First-principles data

At the ωB97M-V/SMD//B3LYP-D4 level, the first TS of the aqueous Ga(OH)2(H2O)-SbH2 + HBr reaction (Ga-Sb bond breaking, cluster model of GaSb) (3 further explicit waters, etchant at 1 mol/L, its parts already together, direct path with no adduct; at this point: H transfer) shows a Ga–Sb(leaving group) Wiberg bond index of 0.87, an IAO atomic charge at the Ga centre of 1.06 e and an IAO charge on the leaving Sb of 0.33 e.